triclinic C11H17NO3 (P1, triclinic) / G0W0+BSE / binding energy of the lowest zero-momentum exciton 2.257 eV / lowest dipole-allowed exciton energy 5.965 eV / refractive index at 589 nm including excitonic effects 1.583
CaF2 (Fm-3m), +1% uniaxial strain along [111], other dimensions held / HSE06+BSE / binding energy of the lowest zero-momentum exciton 1.337 eV / lowest dipole-allowed exciton energy 8.196 eV / refractive index at 589 nm including excitonic effects 1.569; vs experimental value: unstrained CaF2 (Fm-3m): exciton binding energy 1 eV (single crystal, from exciton peak to conduction band bottom, spectra accuracy about 0.6 eV, X-ray emission/quantum yield spectra), refractive index 1.434 (average index)
monoclinic C6H8N2O2 (P21/c, monoclinic), +2% biaxial strain parallel to (010) / HSE06+BSE / binding energy of the lowest zero-momentum exciton 1.715 eV / lowest dipole-allowed exciton energy 2.415 eV
monoclinic phosphoric anhydride (P2O5) (C2/c, monoclinic) / HSE06+BSE / binding energy of the lowest zero-momentum exciton 0.993 eV / lowest dipole-allowed exciton energy 6.633 eV / refractive index at 589 nm including excitonic effects 1.711; vs experimental value: P2O5 (phase not stated): refractive index 1.469 (298 K)
Ba2CN2H2 (P-3m1) / HSE06+BSE / binding energy of the lowest zero-momentum exciton 0.890 eV / lowest dipole-allowed exciton energy 3.442 eV / refractive index at 589 nm including excitonic effects 2.076
monoclinic strontium tin hydride (Sr2SnH8) (C2/m, monoclinic) / HSE06+BSE / binding energy of the lowest zero-momentum exciton 0.695 eV / refractive index at 589 nm including excitonic effects 2.214
trigonal zirconium(IV) molybdate (ZrMo2O8) (P-3m1, trigonal), [1-100] axis strained uniaxially by +1% / HSE06+BSE / binding energy of the lowest zero-momentum exciton 1.251 eV / lowest dipole-allowed exciton energy 3.668 eV / refractive index at 589 nm including excitonic effects 2.101
trigonal corrosive sublimate (HgCl2) (P-3m1, trigonal) / G0W0+BSE / binding energy of the lowest zero-momentum exciton 0.624 eV / refractive index at 589 nm including excitonic effects 2.194; vs experimental value: HgCl2 (orthorhombic): refractive index 1.859 (at 589 nm, anisotropic crystal)
rhombohedral RaSiCl6 (R-3, rhombohedral) / HSE06+BSE / binding energy of the lowest zero-momentum exciton 1.363 eV / refractive index at 589 nm including excitonic effects 1.907
C2H7NS (Cc) / HSE06+BSE / binding energy of the lowest zero-momentum exciton 1.096 eV / lowest dipole-allowed exciton energy 4.279 eV / refractive index at 589 nm including excitonic effects 1.845
triclinic C10H16O5 (P1, triclinic), pressure: 1 GPa / HSE06+BSE / binding energy of the lowest zero-momentum exciton 1.694 eV / lowest dipole-allowed exciton energy 6.118 eV / refractive index at 589 nm including excitonic effects 1.697
tetragonal zirconium orthogermanate (ZrGeO4) (I-4m2, tetragonal) / G0W0+BSE / binding energy of the lowest zero-momentum exciton 0.681 eV / lowest dipole-allowed exciton energy 4.726 eV / refractive index at 589 nm including excitonic effects 2.034